a model fitted to full electron-phonon transport (PBEsol, on bands fitted to HSE06's) run on SrZn₂O₃ [Immm] finished: maximum power factor S²σ with electrons as carriers = 2 μW/(cm K²)
a model fitted to full electron-phonon transport (PBEsol, on bands fitted to HSE06's) run on Cd₃BeS₄ [I4̄2m] finished: maximum power factor S²σ with electrons as carriers = 3.9 μW/(cm K²)
a model fitted to full electron-phonon transport (PBEsol, on bands fitted to HSE06's, with spin-orbit coupling) run on LiTlCdSe₃ [Cm] finished: maximum power factor S²σ with electrons as carriers = 6.2 μW/(cm K²)